[TASK] Cs2MnF5 (P4/mmm) (remark: not the ground state): computed energy of the lowest unoccupied state relative to the highest occupied state = 0.737 eV